First-principles data

| Formula | Symmetry | Case | Method | Result |
|---|---|---|---|---|
| Cs₂RbKCl₃F | Pm | - | DFT (PBEsol) | volume 34.5 Å³/atom |
| Au₃BiS₄ | I-42m | - | DFT (r2SCAN) | density 7.921 g/cm³; mean distance to the nearest neighbour 2.484 Å; lattice constant a 5.822 Å; mean distance from the Au site to its 4 nearest neighbours 2.458 Å |
| 2H delafossite silver aluminum oxide | - | (11-20) plane strained biaxially by -1.5% | DFT (PBEsol) | energy relative to the unstrained cell 6.885 meV/atom; mean in-plane stress, positive in tension -6.888 GPa |
| MnCoAl | P4/nmm | - | DFT (PBEsol) | density of states within about 0.2 eV of the Fermi level 0.837 states/eV per atom; spin polarisation near the Fermi level -31.67 %; shear modulus (Hill average) 121.6 GPa; Young's modulus (Hill average) 304.9 GPa; elastic constant C11 340.7 GPa; elastic constant C12 122.5 GPa |
| Hf₂SnSe₄Te₂ | P3m1 | at the lattice parameters of Hf₂TiSe₄Te₂ | r2SCAN+D3(BJ) | mean distance to the nearest neighbour 2.711 Å; mean distance from the Sn site to its 6 nearest neighbours 2.783 Å |
| ScHf₄ | I4/m | - | DFT (r2SCAN) | density 11.12 g/cm³; mean distance to the nearest neighbour 3.148 Å; lattice constant a 7.115 Å; lattice constant c 4.476 Å; mean distance from Hf to its 12 nearest neighbours 3.175 Å |
| B₃N₂P | I-4m2 | at 3 GPa | SCAN | volume 7.5 Å³/atom |
| TiSTe | P-6m2 | at 3 GPa | rVV10 | volume 21.9 Å³/atom |
| ScInZr₂N₄ | Cmmm | - | DFT (r2SCAN) | energy of formation -1.42 eV/atom |
| Ti₂CuAl₃ | Cmmm | - | hybrid DFT (HSE06) | volume 15.1 Å³/atom |
| CuAgAl₂Se₂Te₂ | P1 | - | SG4 | mean electron mass 0.11 m_e |
| Si₄GeSn₃ | P2 | - | PET-OMat-S (machine-learned potential) | energy of formation 0.14 eV/atom |
| NbPt₂ | Immm | (001) plane strained biaxially by +1.6% | optB88-vdW | density of states within about 0.2 eV of the Fermi level 0.618 states/eV per atom; mean Fermi velocity 5.686 10⁵ m/s; energy relative to the unstrained cell 11.55 meV/atom; mean in-plane stress, positive in tension 6.892 GPa |
| BeCuP | F-43m | - | hybrid DFT (HSE06) | density 4.497 g/cm³; mean distance to the nearest neighbour 2.316 Å; lattice constant a 5.347 Å; mean distance from the Be site to its 4 nearest neighbours 2.316 Å |
| Ta₃Nb₅Au₂ | Amm2 | at 4 GPa | hybrid DFT (HSE06) | volume 17.4 Å³/atom |
| Ir (iridium) | Cmcm | - | TM | density of states within about 0.4 eV of the Fermi level 1.207 states/eV per atom |